Simulation summary

crystal  case  theory  remark  Bader effective charge of fluorine in the ground state [e]  q_Bader(F) with the core hole (hole charge included) [e]  number of electrons gained by the adsorbate on core-hole formation from Bader analysis, which overestimates the charge transfer
amorphous Al2O3 bearing 7.2 OH groups per square nanometer  F atom (in HF, which has no bond to the surface; bonded to H; donating an H bond to O) of reacted SF4 (split into F2OS (with O from the slab, with no bond to the surface), HF (with H from the slab, with no bond to the surface) and F (on Al)), coverage = 0.90/nm2  r²SCAN on r²SCAN+rVV10 geometries  one small patch, and a learned potential made the glass; the surface is metastable, as it has a lower form; other products may be lower  -0.81  -0.01  0.14